We ran HSE06@PBE on the (100) face of Te8Se (C2) (d_slab = 3.7 Å) and found that its VBM depth below vacuum is 5.34 eV.
We ran vdW-DF on an ultrathin sheet of InGaS2 (R3m) (N = 3 layers) (remark: doubtful) and found that its VBM depth below vacuum is 6.35 eV.
When the (10-10) face of TiSiC2 (P63mc) (d_slab = 13.8 Å) is calculated with PBE, the VBM depth below vacuum is 3.31 eV.
When the (0001) face of α-gallium(III) oxide (R-3c) (d_slab = 9.1 Å) is calculated with LDA, the VBM depth below vacuum is 7.20 eV.
When the (11-20) face of InAl2AsSb2 (P3m1) (d_slab = 8.7 Å) is calculated with r2SCAN, the VBM depth below vacuum is 5.10 eV.
We ran BLYP on an ultrathin sheet of MoSSe and found that its VBM depth below vacuum is 5.39 eV.
When the (0001) face of 4H-germanium (P63/mmc) (H-terminated 6.6 Å slab) is calculated with PBE, the VBM depth below vacuum is 4.49 eV.
When a film, in (110) orientation, of indium arsenide (roughly 11 Å in thickness, outermost As sites occupied by Sb) is calculated with LDA, the VBM depth below vacuum is 4.57 eV.
We ran PBEsol on the (100) surface of NaLiAsPN4 (I-4) (4.9 Å film) and found that its VBM depth below vacuum is 4.42 eV.
We ran RPBE on a (10-10) film of BP (about 8 Å thick) and found that its VBM depth below vacuum is 5.03 eV.
When a sheet of Mo4Se7S (R3m) (2 layers) is calculated with rev-vdW-DF2 (remark: doubtful), the VBM depth below vacuum is 5.23 eV.
When the (0001) surface of beta-Si3N4 (P63/m) (7.3 Å film) is calculated with PBE+D3(BJ), the VBM depth below vacuum is 5.78 eV.
We ran HSE03 on the (11-20) face of In4AlP3As2 (R3m) (d_slab = 4.2 Å) and found that its VBM depth below vacuum is 5.72 eV.
When the (111) surface of Li2O (Fm-3m) (5.3 Å film) is calculated with PBEsol, the VBM depth below vacuum is 3.91 eV.
We ran LDA on the (110) face of tiemannite (mercury selenide) (d_slab = 8.7 Å) and found that its VBM depth below vacuum is 5.43 eV. Measurements on HgSe (F-43m) find an ionisation energy of 5.8 eV (photoelectric threshold).
When Si_C in a sheet of carbon (substituted fraction x = 1/32) is calculated with PBEsol (remark: doubtful), the VBM depth below vacuum is 4.50 eV.
We ran PBE on an ultrathin sheet of WMo2S6 (Cm) (layer number N = 1) and found that its VBM depth below vacuum is 5.77 eV.
When the (110) face of chalcopyrite-type NaPN2 (d_slab = 8.8 Å) is calculated with LDA, the VBM depth below vacuum is 5.51 eV.
When the (100) face of Al2PAs (P-4m2) (d_slab = 6.0 Å) is calculated with HSE06, the VBM depth below vacuum is 5.93 eV.
We ran PBE0@PBE on the (10-11) face of magnesium metasilicate ilmenite (d_slab = 8.0 Å) and found that its VBM depth below vacuum is 7.26 eV.
We ran HSE06@PBE on the (010) face of orthorhombic cadmium stannate (d_slab = 14.9 Å) and found that its VBM depth below vacuum is 7.12 eV.
When an ultrathin sheet of indium monotelluride is calculated with r2SCAN, the VBM depth below vacuum is 5.65 eV.
We ran PBE on the (001) face of SiSn (Pmma) (H-terminated 18.3 Å slab) and found that its VBM depth below vacuum is 4.25 eV.
When a film, in (11-20) orientation, of AlBN2 (slab thickness ca. 8 Å, Miller indices {110} in the underlying cubic lattice, Sc substitution at the outermost Al positions) is calculated with PBEsol, the VBM depth below vacuum is 3.20 eV.